| crystal | system | functional | remark | P 2p core-level shift relative to the perfect crystal [eV] |
|---|---|---|---|---|
| indium(III) phosphide | H-H pair (H_{i}–H_{i}), charge 0, atom: P with 4 In at 2.55 to 2.58 Å, 3.0 Å from the defect | HSE06 ΔSCF on r2SCAN geometries | such values missed their lab check, which had only other elements; one k-point can split like atoms by about 0.3 eV | -0.04 |